DFT results

## transition state of the gas-phase protolysis TiCpCl3 + HBr → TiCpBrCl2 + HCl, on the singlet potential energy surface
ωB97X-D3(BJ) results
H-Cl distance (forming bond): 1.61 angstrom
Mayer bond order of the forming H-Cl bond: 0.37

## gas-phase protolysis transition state [Ti(CH$_3$)Cl$_3$···CH$_3$CH(CH$_3$)OH]‡ leading to Ti(CH$_3$CH(CH$_3$)O)(CH$_3$)Cl$_2$ + HCl, on the singlet potential energy surface
ωB97X-D3(BJ) results
H-Cl distance (forming bond): 1.45 angstrom
Mayer bond order of the forming H-Cl bond: 0.64

## the gas-phase protolysis BCl3 + CH3C(O)OH → BCl2OC(CH3)(O) + HCl
ωB97X-D3(BJ) results
d(H–Cl) of the new bond in the second product: 1.28 angstrom
H–Cl Mayer bond order in the second product (new bond): 0.99